Computed values

rhombohedral HgPb3S2Se2 (R3m) | r2SCAN+SOC | hole mass (harmonic mean over directions) 0.469 m_e
TiIrRhSn (I-4m2) | SevenNet-0 (machine-learned potential) | energy of formation -0.66 eV/atom
orthorhombic WCr2 (Fmmm) | HSE06 hybrid DFT | volume 12.8 Å³/atom
InGa4P2As3 (R3m), -2.4% biaxial strain in the (0001) plane | DFT (PBEsol) (remark: without LO-TO splitting) | top optical phonon 377 cm-1
NaH3N3C3O3Cl (R3m), -2.25% biaxial strain in the (0001) plane | DFT (PBEsol) | static permittivity 4.2
hexagonal BeCsAs (P63/mmc) | DD-RSH-CAM+SOC | theoretical band gap 1.14 eV
rhombohedral PtSnTiS6 (R3), at a pressure of 6 GPa | PET-MAD-S 1.6+D3(BJ) (machine-learned potential) (remark: without LO-TO splitting) | top optical phonon 366 cm-1
Ge3Si6C (Cm), +3% uniaxial strain along [001], other dimensions held | DFT (PBEsol) | energy relative to the unstrained cell 10.50 meV/atom | uniaxial stress, positive in tension 5.875 GPa
trigonal PbCd2S2Te (P3m1), lattice parameters set to Cd2HgS2Te values | HSE06 hybrid DFT | theoretical smallest direct gap 1.561 eV
tetragonal GaAgZr4 (I422) | HISS | lowest optical phonon at the zone centre (negative if imaginary) 112.1 cm⁻¹
rhombohedral BeRb4As2 (R-3m) | DFT (PBEsol) (remark: doubtful) | mean electronic relative permittivity 4.788 | long-wavelength refractive index (mean over directions) 2.188
orthorhombic Al3YSi2O10 (Pnn2) | DFT (PBEsol) (remark: without LO-TO splitting) | top optical phonon 1006 cm-1
rhombohedral In4CdAs4S (R3m), lattice parameters set to CdIn4Sb4S values | r2SCAN meta-GGA | mean distance to the nearest neighbour 2.748 Å | mean distance from the As site to its 4 nearest neighbours 2.794 Å
orthorhombic CuNiRhHf (Pmmm), -0.8% biaxial strain parallel to (001) | r2SCAN meta-GGA | volume 13.7 Å³/atom
Ir2Rh3Al5 (P4/mmm) | r2SCAN meta-GGA | lattice constant a 2.984 Å | lattice constant c 14.92 Å | density 10.35 g/cm³ | mean distance to the nearest neighbour 2.580 Å
trigonal SnPb2STe2 (P3m1) | PET-OMat-S (machine-learned potential) | elastic constant C11 38.85 GPa | elastic constant C12 41.49 GPa | elastic constant C13 22.06 GPa | elastic constant C33 36.65 GPa | elastic constant C44 -32.13 GPa
tetragonal NiNb2 (I4/mcm) | r2SCAN meta-GGA | density of states within about 0.4 eV of the Fermi level 0.995 states/eV per atom | highest zone-centre vibration of the computed cell 317.5 cm⁻¹
tetragonal PdTa2 (I4/mmm) | HSE12s (remark: without LO-TO splitting) | top optical phonon 176 cm-1
orthorhombic Al3PtNb2 (Cmmm), -1% biaxial strain parallel to (001) | DFT (PBEsol) (remark: without LO-TO splitting) | top optical phonon 352 cm-1
tetragonal ZnBeS2 (P-4m2) | DFT (PBEsol) | mean electron mass 0.41 m_e
Cd3Hg2Se5 (I-4m2), +1% uniaxial strain along [100] | DFT (PBEsol) | energy relative to the unstrained cell 0.365 meV/atom | uniaxial stress, positive in tension 0.415 GPa
tetragonal Fe2BaPAs (I4mm) | DFT (PBEsol) (remark: without LO-TO splitting) | top optical phonon 420 cm-1
monoclinic Al2Ga2Te3S3 (Cm) | optB86b-vdW | volume 24.3 Å³/atom
rhombohedral AlCrF6 (R-3) | PBEsol+U+SOC | net moment 0.37 μB/atom